DFT results

| crystal | space group | case | theory | remark | result |
|---|---|---|---|---|---|
| cubic aluminium phosphide | F-43m, no. 216 | sheared along [-1-12] on (111), cell otherwise free to relax | DFT (r2SCAN) | past the first instability in r2SCAN | ΔV/V0 at shear strain γ = 28% -1.6 %; ΔV/V0 at shear strain γ = 31.5% -1.9 %; ΔV/V0 at shear strain γ = 32.9% -2.1 %; ΔV/V0 at shear strain γ = 35% -2.4 %; ΔV/V0 at shear strain γ = 38.5% -3.2 % |
| SiH3SiHSiH2 adsorbed on Co/Si-terminated CoSi2(110) | - | - | rev-vdW-DF2 | some starts fell apart, so it may be short-lived | net QTAIM charge on the adsorbate 0.02 e; work function change upon adsorption at one adsorbate per 1.21 nm² -0.18 eV; upper end of the adsorbate's harmonic vibrational spectrum 2158 cm⁻¹ |